{"formula": "Zr6PdTe2", "sg": "P31m", "case": "neutral Pd-on-Zr antisite (12-fold site), 27-atom cell", "xc": "r2SCAN+SOC", "density of states within about 0.4 eV of the Fermi energy [states/eV per atom]": 0.661}
{"formula": "TaNb3C4", "sg": "Pm-3m", "case": "V substituting for Ta, 1 in 4", "xc": "r²SCAN", "density of states within about 0.4 eV of the Fermi energy [states/eV per atom]": 0.359}
{"formula": "Zr2TiRuN4", "sg": "P2_1/m", "case": "neutral Zr vacancy defect (Vac_Zr) (site 2 of 2), 32-atom cell", "xc": "PBEsol", "density of states within about 0.4 eV of the Fermi energy [states/eV per atom]": 0.286}
{"formula": "Y2Cu4AlGe3", "sg": "P-4m2", "xc": "r²SCAN", "density of states within about 0.4 eV of the Fermi energy [states/eV per atom]": 0.306}
{"formula": "La3P2S", "sg": "P-3m1", "xc": "HSE06", "remark": "doubtful", "density of states within about 0.4 eV of the Fermi energy [states/eV per atom]": 0.270}
{"formula": "Pt7In", "sg": "Fm-3m", "xc": "vdW-DF-cx", "density of states within about 0.4 eV of the Fermi energy [states/eV per atom]": 1.038}
{"formula": "Ti2BN", "sg": "Cmcm", "xc": "r²SCAN", "density of states within about 0.4 eV of the Fermi energy [states/eV per atom]": 0.371}
{"formula": "MgZnAl", "sg": "P31m", "case": "neutral Zn vacancy defect (Vac_Zn) (next to 6 Al and 3 Mg), 27-atom cell", "xc": "LAK", "density of states within about 0.4 eV of the Fermi energy [states/eV per atom]": 0.335}
{"formula": "TaIr3Al2", "sg": "P4/mmm", "case": "In substituting for Al, 1 in 8", "xc": "r2SCAN-L", "density of states within about 0.4 eV of the Fermi energy [states/eV per atom]": 0.313}
{"formula": "Mo2Ir3B5", "sg": "Imm2", "case": "neutral Ir vacancy (4-fold site), 50-atom cell", "xc": "PBEsol", "density of states within about 0.4 eV of the Fermi energy [states/eV per atom]": 0.360}
{"formula": "PdNi5Se8", "sg": "I-4m2", "case": "neutral Se-on-Ni antisite (Se_Ni) (4-fold site), 28-atom cell", "xc": "r²SCAN", "density of states within about 0.4 eV of the Fermi energy [states/eV per atom]": 0.526}
{"formula": "tetragonal YC2", "case": "P substituting for C (P_C), 1 in 16", "xc": "OFR2", "density of states within about 0.4 eV of the Fermi energy [states/eV per atom]": 0.260}
{"formula": "Hf4AlC2Se", "sg": "P-6m2", "case": "neutral Al vacancy, 32-atom cell", "xc": "SCAN", "density of states within about 0.4 eV of the Fermi energy [states/eV per atom]": 0.297}
{"formula": "YCu4", "sg": "I4/mmm", "case": "Lu substituting for Y (Lu_Y), 25% Lu", "xc": "HSE06", "density of states within about 0.4 eV of the Fermi energy [states/eV per atom]": 0.366}
{"formula": "Mg4NiZn", "sg": "Fmmm", "xc": "GAM", "density of states within about 0.4 eV of the Fermi energy [states/eV per atom]": 0.412}
{"formula": "W2As3", "sg": "C2/m", "case": "Co substituting for W (6-fold site), 1 in 12", "xc": "HSE06", "density of states within about 0.4 eV of the Fermi energy [states/eV per atom]": 0.252}